## RaSrBiAt (R3m)
r2SCAN+rVV10 results
conduction-band effective mass: 0.16 m0

## C32H24N2O2 (P-1, triclinic)
r2SCAN+rVV10 results
conduction-band effective mass: 5.30 m0

## LiBNH5 (Pbca)
r2SCAN+rVV10 results
conduction-band effective mass: 0.60 m0

## Rb6ZnS4 (P6_3mc, hexagonal)
r2SCAN+rVV10 results
conduction-band effective mass: 0.43 m0

## CaSb2F12 (P-1, triclinic)
r2SCAN+rVV10 results
conduction-band effective mass: 0.88 m0

## C15H11Br2CuN2O (P-1)
r2SCAN+rVV10 results
conduction-band effective mass: 3.80 m0

## LiNpSeS (R3m)
r2SCAN meta-GGA results
conduction-band effective mass: 0.31 m0

## NiS6F2 (C2/m, monoclinic)
r2SCAN+rVV10 results
conduction-band effective mass: 5.30 m0

## K3OCl (Pnma, orthorhombic)
r2SCAN+rVV10 results
conduction-band effective mass: 0.44 m0

## C11H9AuCl3N (P-1, triclinic)
r2SCAN+rVV10 results
conduction-band effective mass: 35.00 m0

## FeSnF6·6H2O (R-3, rhombohedral)
r2SCAN+U+rVV10 results
conduction-band effective mass: 0.74 m0

## Rb3CdBr5 (I4/mcm, tetragonal)
r2SCAN+rVV10 results
conduction-band effective mass: 0.47 m0

## CsAgB2Br8 (P-3, trigonal)
r2SCAN+rVV10 results
conduction-band effective mass: 0.50 m0

## K3NaAg2As2 (Pm, monoclinic)
r2SCAN+rVV10 results
conduction-band effective mass: 0.34 m0

## C16H36Ag2N8O8 (P-1, triclinic)
r2SCAN+rVV10 results
conduction-band effective mass: 1.30 m0

## CsVO(PO4) (P212121)
r2SCAN+U results
conduction-band effective mass: 21.00 m0

## La2TeO6 (P321, trigonal)
r2SCAN meta-GGA results
conduction-band effective mass: 1.10 m0

## Tl2AuCl4 (P4/mmm, tetragonal)
r2SCAN+rVV10 results
conduction-band effective mass: 8.30 m0

## EuThSi2O7 (C2)
r2SCAN meta-GGA results
conduction-band effective mass: 0.59 m0

## SrAl2(SeO3)4 (P-1, triclinic)
r2SCAN meta-GGA results
conduction-band effective mass: 2.70 m0

## Pb2CuUS5 (Cmc2_1, orthorhombic)
r2SCAN meta-GGA results
conduction-band effective mass: 12.00 m0

## Ba3GeO (Imma, orthorhombic)
r2SCAN+rVV10 results
conduction-band effective mass: 0.35 m0

## C13H14O5 (P2_1, monoclinic)
r2SCAN+rVV10 results
conduction-band effective mass: 7.40 m0

## RbNa3Ag2Sb2 (Pm, monoclinic)
r2SCAN+rVV10 results
conduction-band effective mass: 0.27 m0